DFT results

SiH2SiH2* → 2 SiH2* on Si-terminated CoSi2(111); optB88-vdW//rev-vdW-DF2 (remark: the same calculation in rev-vdW-DF2 missed its lab check; a bond is so stretched that an adsorbate may be little more than its pieces; no saddle was found on the path); peak energy of the proposed reaction pathway with respect to the adsorbed reactant 0.01 eV
amorphous multicomponent oxide with In, Ga and Zn cations in a mole ratio of 2:2:1, H on metal at interstitial H (charge -1); LAK on r2SCAN geometries (remark: such values missed their lab check, which had only other elements; a learned potential made the glass; some sites aren't minima in HSE06; some sites include a lasting rearrangement of the glass; most sites probably have a lower form); size of the quadrupole coupling C_Q of ²H (mean over the 4 sites where it's bonded to 1 In) 0.060 MHz; size of the quadrupole coupling C_Q of ²H (mean over the 8 sites where it's bonded to 2 In) 0.058 MHz; size of the quadrupole coupling C_Q of ²H (mean over the 4 sites where it's bonded to 1 In and 1 Ga) 0.058 MHz; size of the quadrupole coupling C_Q of ²H (mean over the 5 sites where it's bonded to 1 In and 1 Zn) 0.061 MHz
3C-CSi, H_i-P_Si associate, in its lowest form at each charge; DD-r2SCAN (remark: not checked against measurements); relaxation volume in charge state 0 -0.3 Å3; strain derivative of the formation energy in charge state 0 under tensile biaxial strain in the (001) plane 7 meV/%; dE_f/dε (uniaxial stress ∥ [110], tensile ε > 0, q = 0) 3 meV/%
Sb_3 on clean α-Al2O3(0001), lowest heaped or upright form; r2SCAN+rVV10; shortest Sb-Sb distance in the cluster 2.64 Å; shortest adsorbate–O(surface) distance 2.18 Å; qB(cluster) 0.00 e; sum of the Hirshfeld spin moments of the cluster atoms 0.9 μ_B; adhesion energy relative to the free cluster frozen in its supported geometry (positive = bound) 1.78 eV
initially clean InP(110) after adsorption of 12.2 H atoms per nm², removal of one surface atom as InH2(g), 1.47 nm² cell; r2SCAN+rVV10 (remark: not checked against measurements; a rebuilt layer, which a real surface needn't reach; an upper bound); E_removal (easiest site found, any ligands from the surface) 3.85 eV
gaseous ZrCl2(NH2)2⁻, doublet, anion of: diamidodichlorozirconium; ωB97X-D3(BJ); Hirshfeld partial charge on zirconium 0.38 e; Hirshfeld atomic charge of each Cl -0.39 e; Hirshfeld partial charge of each amido group -0.30 e; integrated spin density on the Zr atom (Hirshfeld partitioning) 0.82; Hirshfeld spin population on each Cl atom 0.04; Hirshfeld spin population per amido ligand 0.06
perovskite-type BaSnO3, (001) film at 0% biaxial strain, space group I4/mcm, pseudocubic axes a ≤ b; DFT-LDA (remark: not checked against measurements; its symmetry isn't settled); a 4.085 Å; lattice parameter b 4.085 Å; unit cell parameter c 4.084 Å; V_cell/Z 68.16 Å3; mean bridging-anion bond angle between neighbouring octahedra 176.9 degrees
alpha-quartz O2Si in P3_221, v_Si center, net spin 1 μB at charge -3 and 0 μB at charge -4, in a metastable form at charge -4; HISS (remark: an unsure charge correction; one vibration describes it poorly; the carrier changes its orbital on the way; such barriers missed their lab check, and real ones can be far lower); electron capture barrier Eb (classical, CCD, initial charge state q = -3) 0.39 eV
WSi2 in I4/mmm, C11b structure, in biaxial tension in (110), equal strains in the plane, free along its normal; r2SCAN meta-GGA (remark: past the first instability in r2SCAN); average in-plane true stress at 10% biaxial strain 33.9 GPa; average in-plane true stress at 12% biaxial strain 35.9 GPa; average in-plane true stress at 14% biaxial strain 36.8 GPa; average in-plane true stress at 16% biaxial strain 36.8 GPa; average in-plane true stress at 18% biaxial strain 35.1 GPa
single silver adatom on a suspended hexagonal SiO2 bilayer without defects; rev-vdW-DF2 on r2SCAN+rVV10 geometries (remark: not checked against measurements); cross-layer diffusion barrier starting at the landing site 0.66 eV; permeation barrier across the sheet, referenced to the lowest-energy site 0.63 eV
the reaction cyclo[CH(CH(CH3)2)CH2CH2CH(CH3)CH2CH2]* → cyclo[C(CH(CH3)2)CH2CH2CH(CH3)CH2CH2]* + H* on Ru(10-15); harmonic transition-state theory on RPBE//rev-vdW-DF2; log10(k_rev/s⁻¹) at 300 °C, per site at unit coverages 5.6; log10 γ at 300 °C, γ = reaction probability per gas-surface collision -15.7
short-circuited metal-insulator-metal stack (metal: Pt(111), insulator: wurtzite Al0.67Sc0.33N(0001)), 8 cation planes thick, ordered alloy with zigzag chains of the rarer cation, fcc Pt strained to fit the film, abrupt single-domain model, with Si in place of all the outermost cations at its top interface, polarized away from the top interface; spin-polarized r2SCAN+rVV10 on geometries relaxed without spin (remark: the same calculation in HSE06 missed its lab check); electron injection barrier at the electrode from which the polarization points away 1.74 eV; EC − EF at the interface that the polarisation points towards 2.11 eV; hole Schottky barrier height with polarization pointing away from the interface 1.44 eV; hole injection barrier at the electrode to which the polarization points 1.08 eV
CoAl(110) slab with one Ta atom substituted at the Co site 4.1 Å below its Al/Co-terminated surface; rev-vdW-DF2 (remark: this method missed its lab check on pure metals; run without spin, though it may be magnetic); Ta_Co defect formation energy (μ_Ta from solid Ta, μ_Co from ferromagnetic bulk Co) 2.85 eV
Nb2AlC MAX phase in P63/mmc, r2SCAN structure; r2SCAN+SOC + Boltzmann transport with a constant mean free path (remark: the same calculation in r2SCAN missed its lab check; so anisotropic that a polycrystal's value can lie far from the mean); ordinary low-field Hall coefficient RH for B ∥ a at 295 K (negative for electrons) -3.17 ×10⁻¹⁰ m³/C; normal Hall coefficient at 295 K in a weak magnetic field parallel to c (negative for n-type conduction) -1.31 ×10⁻¹⁰ m³/C; 295 K ordinary Hall coeff. (low field, avg. over directions, − for electrons, + for holes) -2.55 ×10⁻¹⁰ m³/C
polar o-HfO2 with 9.38% of the cations replaced by Pb and 4.69% of the O sites left vacant as compensation, stress-free, one quasi-random Hf29Pb3O61 cell, uniform polarization reversal with oxygen crossing the cation planes, through Pbcm; DFT-LDA (remark: not checked against measurements); polarization switching barrier 122.8 meV per formula unit; reaction energy of polarization switching, E_final − E_initial, without dopant rearrangement 0.4 meV per formula unit; ½ΔP on switching, c-axis component 61.9 μC/cm2
MgO, Cr_Mg center, in its lowest form at each charge; r2SCAN meta-GGA (remark: not checked against measurements); relaxation volume in charge state 0 2.9 Å3
polar o-Hf0.5Zr0.5O2 with 3.12% of the cations replaced by Ba and 1.56% of the O sites left vacant as compensation, (001) film at +2% biaxial strain, one quasi-random Zr16Hf15BaO63 cell; DFT-LDA (remark: not checked against measurements); calculated Eg (counting any defect levels) 3.58 eV
Langmuir–Hinshelwood step WBr5* + Si(CH3)3* → WBr4* + SiBr(CH3)3* on W(110); RPBE//rev-vdW-DF2 (remark: this method puts whole depositions too far uphill); ΔrE for separately adsorbed species 0.06 eV
bare (0001) face of cobalt, reaction C6H17N2Si* + H2O → SiMe2(NMe2)2 + OH* at a full inhibitor layer of bis(dimethylamino)dimethylsilane (bound by SiMe2(NMe2)2 → SiC6H17N2* + ½ H2; 0.7 per nm²), 1.47 nm² cell, gas at 10 Pa; transition-state theory on r2SCAN+rVV10 (remark: this method missed its lab check on layers' densities and losses); activation energy of the reaction from the adsorbed state, from the local Arrhenius slope at 250 °C 0.89 eV; log10(A / s⁻¹) for the reaction from the adsorbed state at 250 °C 11.4; log10 k_fwd (k_fwd in s⁻¹, adsorbed reactant) at 250 °C 2.8; log10(k_rev/s⁻¹) at 250 °C -2.2; EA (Arrhenius) for volatile product desorption at 250 °C 1.37 eV; log10 of the attempt frequency for desorption of the volatile product in s⁻¹ at 250 °C 20.4
Si(111), with one F on each top Si atom, etch step (*Si)3Si• + NF3(g) → (*Si)3SiF + NF2(g) (the dangling bond taking F from NF3), 1.15 nm² cell; transition-state theory on HSE06-D3(BJ)//r2SCAN+rVV10 (remark: this method missed its lab check on barriers; semilocal DFT tends to lower or remove radicals' barriers); log10 of the rate in s⁻¹ at which a free site reacts over the barrier with the gas at 1 Torr, 25 °C -0.5; log10 of the rate in s⁻¹ at which a free site reacts over the barrier with the gas at 1 Torr, 250 °C 1.0; log10 of the rate in s⁻¹ at which a free site reacts over the barrier with the gas at 1 Torr, 600 °C 2.0; log10 of the kinetic constant in s⁻¹ for the adsorbed molecule passing over the barrier at 25 °C 8.3
a 6-atom Mo cluster on bare AlN(10-10), lowest flat-lying form; r2SCAN+rVV10 (remark: the flat form isn't level); shortest Mo-Mo distance in the cluster 2.17 Å; shortest adsorbate–N(surface) distance 2.02 Å; qB(cluster) 0.47 e; sum of the Hirshfeld spin moments of the cluster atoms 0.9 μ_B; adhesion energy relative to the free cluster frozen in its supported geometry (positive = bound) 11.41 eV
hydroxylated ZrO2(-111) in the monoclinic phase, with 4.5 bridging OH/nm², HfCl4 adsorbed on a full inhibitor layer of trimethoxy(propyl)silane (bound by Si(nPr)(OMe)3 + H* → SiC5H13O2* + CH4O; 2.3 per nm²), 1.33 nm² cell, gas at 10 Pa; transition-state theory on r2SCAN+rVV10 (remark: not checked against measurements; with estimated vibrations); common logarithm of the fraction of sites occupied by the intact molecule at equilibrium at 250 °C, disregarding reactions -9.4
gas-phase ion-pair formation e⁻ + Rh(allyl) → Rh⁺ + allyl⁻ + e⁻; r2SCAN-D4//ωB97X-D3(BJ) (remark: not checked against measurements; an atom's spin-orbit lowering may be too small); thermochemical onset at 0 K 10.36 eV
tetragonal polymorph of HfO2 (P42/nmc), stress-free; DFT-LDA (remark: not checked against measurements); average high-frequency dielectric constant ε∞ 5.22
gas-phase dissociation FeCpCl(CO) → FeCl(CO) + Cp; PBE0-D3(BJ)//ωB97X-D3(BJ) (remark: not checked against measurements; a ground state's spin is unsure); D_0 2.37 eV
gaseous RuF2Cl, name: chlorodifluororuthenium; ωB97X-D3(BJ); Hirshfeld partial charge on ruthenium 0.76 e; Hirshfeld atomic charge of each F -0.28 e; Hirshfeld partial charge on chlorine -0.20 e; integrated spin density on the Ru atom (Hirshfeld partitioning) 2.53; Hirshfeld spin population on each F atom 0.19; integrated spin density on the Cl atom (Hirshfeld partitioning) 0.09
amorphous In-Ga-Zn oxide (In:Ga:Zn = 10:1:1), In atom (bonded to 6 O; 3.39 Å from the defect) at interstitial H (charge +1; as a hydroxyl; nearest metals In at 2.5 Å, In at 2.7 Å, Ga at 2.7 Å, In at 2.8 Å and In at 2.9 Å); HSE06 on r2SCAN geometries (remark: such values missed their lab check, which had only other elements; a learned potential made the glass; includes a lasting rearrangement of the glass); ¹¹⁵In quadrupolar coupling constant C_Q -131 MHz
amorphous multicomponent oxide with In, Ga and Zn cations in a mole ratio of 1:3:2, Ga atom (neighbours O at 1.82, 1.88 and 1.89 Å; nearest metal Zn at 3.05 Å; 1.66 Å from the defect) with the most spin in its sphere at an O vacancy (charge +1; the missing O was bonded to 2 Ga and 1 Zn; nearest metals Ga at 1.7 Å, Zn at 2.9 Å, Ga at 3.0 Å, Ga at 3.1 Å and Ga at 3.3 Å); HSE06 on r2SCAN geometries (remark: not checked against measurements; a learned potential made the glass; this method's Ga and In couplings were 30 to 70% too small in two measured radicals; the isotropic part lacks core polarization; this form is never the stable one in HSE06); ⁶⁹Ga isotropic hyperfine coupling constant 3077 MHz; ⁶⁹Ga principal HFCC (smallest in magnitude) 2995 MHz; principal value of A(⁶⁹Ga) with the second-largest magnitude 2997 MHz; ⁶⁹Ga hyperfine tensor eigenvalue of greatest magnitude 3239 MHz
CH3CH2CH2* on the Ni-terminated δ-Ni2Si(100) surface (axes b < a < c); optB88-vdW//rev-vdW-DF2 (remark: the same calculation in rev-vdW-DF2 missed its lab check); E_form using CH4 gas and H2 gas as references 1.44 eV
O vacancy in the vicinity of the a-In3GaZn2O8/a-HfO2 interface, 0.5 Å into the amorphous In3GaZn2O8 from interface 2, total charge 0, reaction: the O vacancy + H2 → 2 H on its cations; HISS (remark: one path at one site in one model; may include a change elsewhere in the stack; a lower spin state wasn't relaxed; not checked against measurements); transition-state energy, ETS, with the bare neutral site and H2 in the gas phase as the energy zero 2.15 eV
a-Si2N2O, reaction Si-N + H2O → Si-OH + H-N of one molecule with one Si-N bond, at one 1.79 Å bond picked for a low transition state, with the attacked Si bonded to 4 N, and the leaving N to 3 Si at angles of 93° and 156° to the bond; r2SCAN+rVV10 (remark: not checked against measurements; a learned potential made the glass); insertion energy of the intact molecule from the gas phase to a site beside the bond in the empty glass -0.47 eV
β-Si3N4(0001) with 6.0 F and 6.0 NH per nm², Hf atom (in C4H12HfO4; bonded to 4 O, and to F of the surface) of reacted Hf(OMe)4 (turned into C4H12FHfO4 (with F from the slab, on Si)), coverage 0.67 per nm²; r2SCAN ΔSCF on r2SCAN+rVV10 geometries (remark: its lab check passed, but had no case like this; its calibration, in a metal, may not carry over; other products may be lower; less sure for a transition metal in a compound); Hf 4f7/2 core ionization energy (relative to the vacuum level of the surface with no adsorbate, calibrated using one experimental peak) 21.41 eV